crystal & symmetry & method & bulk modulus [GPa] \\
\hline
Th2Au & I4/mcm & r2SCAN+rVV10 & 88 \\